First-principles data

[LDA+U] cubic Na2MnF6 [#225]: net spin moment = 0.3 Bohr magnetons per atom